Calculated properties

At the optB88-vdW level, Mo4CP in I422 (remark: doubtful: it includes the strain energy of another functional's geometry) shows a formation energy referenced to the I4/mcm phases of Mo2P and Mo2C of 116.2 meV atom⁻¹.